| Crystal | Case | Method | Remark | +2/0 trap level above the SnO valence band edge [eV] |
|---|---|---|---|---|
| oxygen vacancy near the interface between amorphous Al2O3 and SnO(001) | at a depth of 6.1 Å in amorphous Al2O3 from interface 2, 3-fold coordinated by Al | r²SCAN+rVV10 | one site in one model; one charge is only metastable; not converged with the cell's size; a lower structure may be missing; the same calculation in HSE06 missed its lab check | 0.41 |